DFT results

DFT (LDA) predicts that Fe$_2$Pd (space group #65) has a net spin moment of 1.5 Bohr magnetons per atom. DFT (PBEsol) predicts that MnAu$_5$ (space group #189) (+2.25% shear strain between [0001] and [1-100]) has a net spin moment of 0.7 Bohr magnetons per atom. DFT (r2SCAN) predicts that BeMn3Te4 (space group P3m1) (remark: not the ground state) has a net spin moment of 1.9 Bohr magnetons per atom. DFT (r2SCAN) predicts that Fe$_2$RhAu (space group #12) has a net spin moment of 1.8 Bohr magnetons per atom. DFT (PBEsol) gives ZrTaFe$_2$ (space group #123) a net spin moment of 0.2 Bohr magnetons per atom. mBEEF predicts that Mn$_3$Ga$_2$Al (space group #65) (+4.5% shear strain between [010] and [001]) has a net spin moment of 1.4 Bohr magnetons per atom. OFR2 gives TiCo$_2$In (space group #225) a net spin moment of 0.3 Bohr magnetons per atom. hybrid DFT (HSE06) predicts that triiron aluminide (space group #225) (+3.6% biaxial strain in the (111) plane) has a net spin moment of 2.1 Bohr magnetons per atom. As measured, unstrained Fe3Al (Fm-3m) has a saturation moment per atom of 1.3 μB. DFT (PBEsol) predicts that Y$_3$Co$_2$Ga (space group #123) (-0.75% biaxial strain in the (001) plane) (remark: doubtful) has a net spin moment of 0.2 Bohr magnetons per atom. hybrid DFT (HSE06) predicts that Ta$_3$Mn$_2$Fe (space group #123) (remark: doubtful: the cell isn't fully relaxed) has a net spin moment of 0.2 Bohr magnetons per atom. DFT (r2SCAN) gives MnFe$_2$Rh (space group #139) a net spin moment of 2.5 Bohr magnetons per atom. hybrid DFT (HSE06) predicts that Mn$_2$Ge (space group #194) (-0.5% biaxial strain in the (0001) plane) has a net spin moment of 2.8 Bohr magnetons per atom. DFT (LDA) gives Na$_2$Fe$_2$OTe$_2$ (space group #139) a net spin moment of 1.1 Bohr magnetons per atom. SCAN+rVV10 gives CoSn$_2$I$_6$ (space group #12) a net spin moment of 0.3 Bohr magnetons per atom. hybrid DFT (HSE06) gives LuCoPO (space group #129) (-0.75% biaxial strain in the (001) plane) a net spin moment of 0.2 Bohr magnetons per atom. r2SCAN+SOC gives CrCoNi$_2$ (space group #123) (on the lattice of CrCoPt2) a net spin moment of 1.7 Bohr magnetons per atom. r2SCAN+rVV10 predicts that Ni2GeO4 (space group Fd-3m) (+1% biaxial strain in the (001) plane) has a net spin moment of 0.6 Bohr magnetons per atom. r2SCAN+SOC predicts that PdNi2Al (space group P4/mmm) (at 5 GPa) has a net spin moment of 0.2 Bohr magnetons per atom. r2SCAN+D3(BJ) gives CoRh$_3$O$_8$ (space group #166) a net spin moment of 0.2 Bohr magnetons per atom. hybrid DFT (HSE06) gives Zr$_2$FeRh (space group #123) a net spin moment of 0.4 Bohr magnetons per atom. DFT (PBEsol) predicts that ScSbNi2O6 (space group R3) (-0.5% biaxial strain in the (11-20) plane) (remark: not the ground state) has a net spin moment of 0.4 Bohr magnetons per atom. DFT (LDA) gives MnInNO (space group #26) (remark: not the ground state) a net spin moment of 1.2 Bohr magnetons per atom. DFT (r2SCAN) gives Rb$_2$MoI$_4$Br$_2$ (space group #139) a net spin moment of 0.2 Bohr magnetons per atom. DFT (LDA) gives Fe$_3$Al$_2$Si (space group #164) a net spin moment of 0.2 Bohr magnetons per atom. rVV10 predicts that VHf2S3Se3 (space group P3m1) has a net spin moment of 0.1 Bohr magnetons per atom. DFT (PBEsol) gives K$_2$MoBr$_6$ (space group #148) a net spin moment of 0.2 Bohr magnetons per atom. DFT (r2SCAN) predicts that NaDyS$_2$ (space group #166) (+2% biaxial strain in the (11-20) plane) has a net spin moment of 1.2 Bohr magnetons per atom. r2SCAN-L predicts that B2 NiMn (space group #221) has a net spin moment of 2.3 Bohr magnetons per atom. HSEsol predicts that MnLi$_5$ (space group #65) (on the lattice of MnPt5) has a net spin moment of 0.7 Bohr magnetons per atom. HISS gives Mg$_2$V$_3$O$_8$ (space group #186) a net spin moment of 0.2 Bohr magnetons per atom. PBEsol+SOC predicts that BaMnSb (space group #129) (remark: not the ground state) has a net spin moment of 1.3 Bohr magnetons per atom. DFT (r2SCAN) gives CoCuAl$_2$ (space group #123) (on the lattice of TiCuAl2) a net spin moment of 0.3 Bohr magnetons per atom.